Formula & Symmetry & Case & Functional & Remark & Concentration of defects at which the phonon thermal conductivity at room temperature falls by 10% [per cm³] & Concentration of defects at which the phonon thermal conductivity at room temperature falls by 50% [per cm³] \\
\hline
4H-SiC & No. 186 & Pd_C center, 4H polytype, hexagonal (h) C site, charge +2, no free-carrier scattering, averaged over directions & r²SCAN + T-matrix and Boltzmann transport & this method missed its lab check on dopants that give free carriers; the defect's scattering is probably a little low & 2.2e+18 & 4.9e+19 \\